Within rev-vdW-DF2, In2CuSb2 (P2_1/c, monoclinic) (remark: doubtful: it includes the strain energy of another functional's geometry) is found to have an enthalpy of formation of 0.05 eV/atom.
NbTa2O6 (P4_2/mnm, tetragonal) was studied in LDA (remark: doubtful: it includes the strain energy of another functional's geometry), where its enthalpy of formation equals -3.05 eV/atom.
Within r2SCAN+SOC, GaMoTa2 (P4/mmm, tetragonal) is found to have an enthalpy of formation of -0.21 eV/atom.
Within GGA-PBEsol, Y4HfC4N (I4/m) is found to have an enthalpy of formation of -0.55 eV/atom.
Within MACE-MPA-0 (machine-learned potential), Au4Pt2Ca (I4/mmm, tetragonal) is found to have an enthalpy of formation of -0.37 eV/atom.
SnFe5 (P-3m1, trigonal) was studied in SOGGA (remark: doubtful: it includes the strain energy of another functional's geometry), where its enthalpy of formation equals 0.03 eV/atom.
Within r2SCAN+SOC, Bi2Pd (Fm-3m) is found to have an enthalpy of formation of -0.16 eV/atom.
Within GGA-PBEsol, Li3PTe2Se2 (Pc, monoclinic) is found to have an enthalpy of formation of -0.59 eV/atom.
Within r2SCAN+rVV10, YBiO2Se (Cmcm) is found to have an enthalpy of formation of -2.27 eV/atom.
Within r²SCAN, celestine (strontium sulfate) is found to have an enthalpy of formation of -2.43 eV/atom. As measured, it has a formation enthalpy of -1453.1 kJ/mol (298 K).
ZnTiHf3 (Cmcm, orthorhombic) was studied in BEEF-vdW (remark: doubtful: it includes the strain energy of another functional's geometry), where its enthalpy of formation equals -0.03 eV/atom.
Al5As3Se3 (Pmm2, orthorhombic) was studied in WC, where its enthalpy of formation equals -0.61 eV/atom.
ZrAg3LiSe4 (P-43m, cubic) was studied in LAK (remark: doubtful: it includes the strain energy of another functional's geometry), where its enthalpy of formation equals -0.80 eV/atom.
CuPtZr4 (P4/mmm, tetragonal) was studied in r²SCAN, where its enthalpy of formation equals -0.45 eV/atom.
Within BEEF-vdW, Zn5Pd4Rh (P4/mmm, tetragonal) (remark: doubtful: it includes the strain energy of another functional's geometry) is found to have an enthalpy of formation of -0.51 eV/atom.
Within SevenNet-l3i5 (machine-learned potential), PdNi2Zn3 (P4/mmm) is found to have an enthalpy of formation of -0.35 eV/atom.
Within LDA, KInIBr2 (P1) (remark: doubtful: it includes the strain energy of another functional's geometry) is found to have an enthalpy of formation of -1.28 eV/atom.
Cu3Au-type Pd3Pu was studied in MACE-MPA-0 (machine-learned potential), where its enthalpy of formation equals -0.64 eV/atom.
Within r²SCAN, In4NP2As (Cm, monoclinic) is found to have an enthalpy of formation of -0.20 eV/atom.
Sc4P3N (Pm-3m, cubic) was studied in PET-OMat-S (machine-learned potential), where its enthalpy of formation equals -1.36 eV/atom.
Within vdW-DF-C09, VTe3 (P21/m) (remark: doubtful: it includes the strain energy of another functional's geometry) is found to have an enthalpy of formation of -0.17 eV/atom.
VNbCaO6 (Cm, monoclinic) was studied in LDA (remark: doubtful: it includes the strain energy of another functional's geometry), where its enthalpy of formation equals -3.05 eV/atom.
AlPd2Zr3 (P4/mmm, tetragonal) was studied in HSE (remark: doubtful: it includes the strain energy of another functional's geometry), where its enthalpy of formation equals -0.60 eV/atom.
InPd2SbBi (C2/m, monoclinic) was studied in PET-OMat-S (machine-learned potential), where its enthalpy of formation equals -0.33 eV/atom.
Within MACE-MPA-0 (machine-learned potential), AlGa2CuSr (I-4m2, tetragonal) is found to have an enthalpy of formation of -0.37 eV/atom.
Within r2SCAN+SOC, SnZrScC (P6_3mc, hexagonal) (remark: doubtful: it includes the strain energy of another functional's geometry) is found to have an enthalpy of formation of -0.89 eV/atom.
Within LDA, a sheet of Sn3Pt2S10 (C2/m) (1 layer) (remark: doubtful: it includes the strain energy of another functional's geometry) is found to have an enthalpy of formation of -0.50 eV/atom.
BiSrO3 (R3, rhombohedral) was studied in PBEsol+D3(BJ), where its enthalpy of formation equals -1.98 eV/atom.
Within LDA, Zn3HgS3Se (P3m1, trigonal) (remark: doubtful: it includes the strain energy of another functional's geometry) is found to have an enthalpy of formation of -0.66 eV/atom.
Within MACE-MPA-0 (machine-learned potential), FeCd6 (Cmcm) is found to have an enthalpy of formation of 0.13 eV/atom.
Within r²SCAN, Al3AuPt2Zr3 (P-62m, hexagonal) is found to have an enthalpy of formation of -0.97 eV/atom.
GaZn3Y2La2 (R3m, rhombohedral) was studied in GGA-PBEsol, where its enthalpy of formation equals -0.37 eV/atom.